Calculations on monoclinic Zn3SeS2 (space group Cc) with AMSET without the carriers' screening of phonons (r2SCAN's bands fitted to HSE06's, with spin-orbit coupling) yield a Fröhlich scattering fraction for electrons in the impurity-free crystal at 900 K of 95 %, a best-to-worst-axis S²σ ratio at 900 K from AMSET, at the electron concentration that maximizes the best-axis S²σ of 1.0, an AMSET-calculated best-axis power factor (PF) at 900 K, maximized over electron concentration of 4.7 μW/(cm K²), an n-type electrical conductivity from AMSET at a carrier density of 10¹⁹ cm⁻³ and T = 900 K of 77 S/cm and an AMSET-calculated mobility at 900 K for an electron concentration of 10¹⁹ cm⁻³ of 48 cm² V⁻¹ s⁻¹.